DFT results

- Ra<sub>5</sub>Bi<sub>2</sub>O<sub>9</sub>Cl<sub>2</sub> [R-3m]: r2SCAN meta-GGA calculated energy band gap 0.91 eV
- Ca<sub>2</sub>Ni<sub>3</sub>Ge<sub>2</sub> [R-3m]: r2SCAN meta-GGA calculated energy band gap 0.00 eV
- double perovskite calcium magnesium tungstate: HSE06 hybrid DFT calculated energy band gap 4.94 eV
- Sc<sub>2</sub>S<sub>3</sub> (discandium trisulfide) [Pnma]: HSE06 hybrid DFT calculated energy band gap 1.14 eV [experiment: Sc2S3 (Fddd): band gap 2.78 eV]
- MgBeTe2 [Pna21]: r2SCAN+rVV10 calculated energy band gap 2.91 eV
- Gd2S3 [Pnma]: HSE06 hybrid DFT calculated energy band gap 1.35 eV [experiment: Gd2S3 (phase not stated): band gap 2.55 eV]
- LuCd2NbO6 [R3]: DD-r2SCANH with spin-orbit coupling calculated energy band gap 5.29 eV
- LiCuSc<sub>2</sub>Se<sub>4</sub> [C2/m]: r2SCAN+rVV10 calculated energy band gap 0.70 eV